Calculated properties

| Compound | Symmetry | Case | Method | Result |
|---|---|---|---|---|
| 4H-SiC | P63mc, no. 186 | C–H complex (C_Si–H_i), 4H polytype, charge 0, spin 1/2, on the hexagonal site of Si, about Cs symmetry, nucleus: Si with 4 C at 1.88 to 1.90 Å, 2.62 Å from the atom with the most spin, mean of 2 alike | PBEsol on HSE06 geometries | atomic spin population (Voronoi partitioning) 0.038 electrons |
| beta-Si3N4 | P63/m | vacancy of N, charge -2, spin 1/2, on the N site with 3 Si at a mean 1.74 Å, about Cs symmetry, nucleus: Si with 4 N at 1.71 to 1.75 Å, 5.19 Å from the atom with the most spin, mean of 2 alike | HSE | atomic spin population (Voronoi partitioning) 0.015 electrons; PAW-sphere s spin population of the atom 0.006 electrons; integrated p spin density inside the atomic PAW sphere 0.007 electrons; atomic d spin population ρ_d (PAW sphere) 0.001 electrons |